{"formula": "amorphous InGaZnO4 generated with a cooling rate of 270 K/ps", "case": "O atom (neighbours Ga at 1.79 Å (which has 4 O), Zn at 1.93 Å (4 O), Zn at 1.99 Å (4 O); 2.6 Å from the defect) at interstitial H (charge -1; as H on metal; nearest metals Ga at 1.6 Å, Ga at 2.0 Å, In at 2.6 Å, Zn at 3.5 Å and Zn at 3.5 Å)", "xc": "r²SCAN ΔSCF", "remark": "not checked against measurements; a learned potential made the glass; usually not the lowest form at this charge; without the cell's charged background, about 0.2 eV higher per unit of positive charge", "O 1s core-level shift (CLS) from the mean O binding energy in the pristine film [eV]": -0.60}
{"formula": "amorphous SiO2 with 4.1 OH per nm²", "case": "O atom (in C4H11O2Si; bonded to C and Si) of the adsorbed product of the step O-Si(nPr)(OMe)2* + H2O → O-Si(nPr)(OH)(OMe)* + MeOH (earlier: Si(nPr)(OMe)3 binds at O-H and loses OMe as MeOH), coverage 0.69 per nm²", "xc": "HSE06 ΔSCF on r²SCAN+rVV10 geometries", "remark": "not checked against measurements; one small patch, and a learned potential made the glass; the surface is metastable, as it has a lower form; the product may have lower forms", "core-level O 1s binding-energy shift (relative to O bonded to C and Si in gaseous Si(nPr)(OMe)3) [eV]": -0.02}
{"formula": "baddeleyite-type HfO2", "case": "substitutional Br on the O site, charge +1, on the O site with 3 Hf at 2.04 to 2.14 Å, atom: O with 4 Hf at 2.02 to 2.27 Å, 4.4 Å from the defect", "xc": "PBEsol ΔSCF on r²SCAN geometries", "remark": "such values missed their lab check", "O 1s BE shift referenced to the same crystallographic site in the pristine host [eV]": 0.64, "O 1s core-level binding energy shift relative to the average over O sites in the perfect crystal [eV]": 0.88}
{"formula": "amorphous In2O3", "case": "O atom (neighbours In at 2.09 Å (which has 6 O), In at 2.15 Å (6 O), In at 2.18 Å (6 O), In at 2.32 Å (6 O)), defect-free, quenched sample 2", "xc": "LAK ΔSCF on r²SCAN geometries", "remark": "not checked against measurements; a learned potential made the glass", "O 1s core-level shift (CLS) from the mean O binding energy in the pristine film [eV]": -0.02}